Calculated properties

r2SCAN+rVV10 with PBEsol's Born charges and ε∞ run on perovskite (SrZrO3)_8 cell with 1 O missing and Na occupying 2 of the Sr positions, 0 K clamped monodomain response, lowest-energy atomic arrangement found, zero-stress geometry in Pm, axes apc ≤ bpc ≤ cpc (remark: this method missed its lab check; the cell is polar, so this may be a frozen ferroelectric's response; its force constants are noisier than usual) finished: lowest principal static permittivity = 26.2, middle principal static permittivity = 32.4, highest principal static permittivity = 32.7
DFT (LDA) run on Ruddlesden-Popper Sr4Ti3O10 with 2 Sr replaced by Pb per 2 formula units, lowest-energy configuration located, stress-free, space-group symmetry P-1, ideal Ruddlesden-Popper axes with a ≤ b, clamped single domain at 0 K (remark: the same calculation in r2SCAN+rVV10 missed its lab check; functionals disagree on whether it's polar) finished: lowest principal static permittivity = 73.1, middle principal static permittivity = 138, highest principal static permittivity = 193
DFT (LDA) run on perovskite KTaO3, (111) film at -2% biaxial strain, space group R-3m, pseudocubic axes a ≤ b ≤ c, single domain at 0 K and fixed strain (remark: the same calculation in r2SCAN+rVV10 missed its lab check; the soft mode is very sensitive to the pseudopotentials) finished: lowest principal static permittivity = 96.2, middle principal static permittivity = 96.2, highest principal static permittivity = 133
r2SCAN+rVV10 with PBEsol's Born charges and ε∞ run on perovskite BaTiO3 with 1 Ta for Ti and 1 N for O in 8 formula units, lowest arrangement found, stress-free, space group Cm, pseudocubic axes a ≤ b ≤ c, single domain at 0 K and fixed strain (remark: this method missed its lab check; the cell is polar, so this may be a frozen ferroelectric's response) finished: lowest principal static permittivity = 34.6, middle principal static permittivity = 53.4, highest principal static permittivity = 64.7